First-principles data

CaSnH4 in P-6m2 by LDA → volume 10.2 Å³/atom
Ge4SSeTe2, two-dimensional (2D) nanosheet, strained +1.6% along both in-plane axes by rev-vdW-DF2 → energy relative to the unstrained cell 3.566 meV/atom, mean in-plane stress, positive in tension 1.584 N/m